First-principles data

crystal; symmetry; system; theory; remark; result
HfZr2TiSe8; P-4m2; -; PBEsol+U; doubtful: the gap is so narrow that the bands may be inverted; hole mass (harmonic mean over directions) 0.420 m_e
trigonal MgCd2Zn3Se6; P31m, No. 157; ε_[1-100] = +1.2%, uniaxial; DFT-LDA; -; "hole mass (harmonic mean over directions) 0.260 m_e; energy relative to the unstrained cell 0.611 meV/atom; uniaxial stress, positive in tension 0.683 GPa"
monoclinic Cd2Zn6S7Se; Cm, No. 8; -; GGA-PBEsol; -; hole mass (harmonic mean over directions) 0.432 m_e
monoclinic TaVO5; Pm, No. 6; -; GGA-PBE; -; hole mass (harmonic mean over directions) 1.986 m_e
trigonal Sc3C2Br; P-3m1, No. 164; constrained to the Sc3C2Cl lattice; GGA-PBEsol; doubtful; hole mass (harmonic mean over directions) 0.585 m_e
Al4PAs2Sb; Amm2; -; GGA-PBEsol; -; hole mass (harmonic mean over directions) 0.223 m_e
orthorhombic W3MoSe8; Imm2, No. 44; -; rev-vdW-DF2; -; hole mass (harmonic mean over directions) 0.899 m_e
trigonal Si6GeC5; P31m, No. 157; ε_[11-20] = +3%, uniaxial; r²SCAN; -; "hole mass (harmonic mean over directions) 0.512 m_e; uniaxial stress, positive in tension 11.46 GPa"
trigonal Al2AsSb; P3m1, No. 156; ε_[1-100] = +1%, uniaxial; PBE+D3; -; "hole mass (harmonic mean over directions) 0.232 m_e; energy relative to the unstrained cell 0.736 meV/atom; uniaxial stress, positive in tension 0.883 GPa"
monoclinic WMoO6; P21, No. 4; (001) in-plane biaxial strain of -2%; GGA-PBEsol; doubtful; hole mass (harmonic mean over directions) 1.630 m_e
orthorhombic GeCP2H5I3; Amm2, No. 38; -; PBE+D3(BJ); -; hole mass (harmonic mean over directions) 0.965 m_e
tetragonal Zn3SeTe2; I-4m2, No. 119; -; mBJ; -; hole mass (harmonic mean over directions) 0.329 m_e
orthorhombic ScAlN2; Pna21, No. 33; -2.25% biaxial strain in (100), no Poisson relaxation; GGA-PBEsol; doubtful; hole mass (harmonic mean over directions) 0.716 m_e
triclinic H2ZnSO5; P-1, No. 2; (100) in-plane biaxial strain of -1.2%; r²SCAN; -; "hole mass (harmonic mean over directions) 1.788 m_e; energy relative to the unstrained cell 1.652 meV/atom; mean in-plane stress, positive in tension -1.858 GPa"
marcasite-type OsSb2; -; ε_[100] = -1%, uniaxial; GLLB-SC; -; hole mass (harmonic mean over directions) 0.371 m_e
cubic CaTiO3; Pm-3m, No. 221; at a pressure of 1.5 GPa; r²SCAN; doubtful; hole mass (harmonic mean over directions) 1.144 m_e